Task: estimate the MACE-MPA-0 (machine-learned potential) result for tetragonal V5TiSb2 in P-4m2, #115.
Answer: elastic stiffness coefficient c44 49.77 GPa, Poisson's ratio (Voigt–Reuss–Hill average) 0.314, vL (polycrystal) 5.742 km s⁻¹, polycrystalline transverse sound velocity 2.992 km s⁻¹ and Debye characteristic temperature from elastic data 399.4 K

Q: What does PET-OMAD-S (machine-learned potential) give for KLiZnO2 in P3m1?
A: The elastic stiffness coefficient c44 is 42.00 GPa, the Poisson's ratio (Voigt–Reuss–Hill average) is 0.248, the vL (polycrystal) is 5.843 km s⁻¹, the polycrystalline transverse sound velocity is 3.384 km s⁻¹ and the Debye characteristic temperature from elastic data is 482.4 K.

Q: What does PET-OMAD-S (machine-learned potential) give for hexagonal Zr5Sc in P-62m, #189?
A: The elastic stiffness coefficient c44 is 30.01 GPa, the Poisson's ratio (Voigt–Reuss–Hill average) is 0.317, the vL (polycrystal) is 4.566 km s⁻¹, the polycrystalline transverse sound velocity is 2.365 km s⁻¹ and the Debye characteristic temperature from elastic data is 279.1 K.

Q: What does PET-MAD-S 1.6 (machine-learned potential) give for tetragonal MoTi2B2 in P4/mbm, #127?
A: The elastic stiffness coefficient c44 is 136.3 GPa, the Poisson's ratio (Voigt–Reuss–Hill average) is 0.204, the vL (polycrystal) is 7.860 km s⁻¹, the polycrystalline transverse sound velocity is 4.790 km s⁻¹ and the Debye characteristic temperature from elastic data is 696.6 K.

Q: What does PET-OMat-S (machine-learned potential) give for tetragonal SnZnLi2Te4 in I-42m, #121?
A: The elastic stiffness coefficient c44 is 12.76 GPa, the Poisson's ratio (Voigt–Reuss–Hill average) is 0.308, the vL (polycrystal) is 3.001 km s⁻¹, the polycrystalline transverse sound velocity is 1.581 km s⁻¹ and the Debye characteristic temperature from elastic data is 165.8 K.

Measurements on RhHf2 (Ti2Ni type, Fd-3m) find a Debye temperature of 176 K (calorimetric, as-cast, low-temperature specific heat).
Q: What does MACE-MPA-0 (machine-learned potential) give for tetragonal RhHf2 in I4/mcm, #140?
A: The elastic stiffness coefficient c44 is 27.38 GPa, the Poisson's ratio (Voigt–Reuss–Hill average) is 0.393, the vL (polycrystal) is 3.653 km s⁻¹, the polycrystalline transverse sound velocity is 1.534 km s⁻¹ and the Debye characteristic temperature from elastic data is 191.8 K.

Task: estimate the DFT (PBEsol) result for rhombohedral Sr4Te3 in R-3m, #166.
Answer: elastic stiffness coefficient c44 15.23 GPa, Poisson's ratio (Voigt–Reuss–Hill average) 0.275, vL (polycrystal) 3.254 km s⁻¹, polycrystalline transverse sound velocity 1.812 km s⁻¹ and Debye characteristic temperature from elastic data 176.4 K

Task: estimate the HSE06+D3(BJ) result for InSiTe3 in R-3.
Answer: elastic stiffness coefficient c44 12.96 GPa, frequency of the highest optical mode at Γ in the computed cell 506.2 cm-1 and Poisson's ratio (Voigt–Reuss–Hill average) 0.254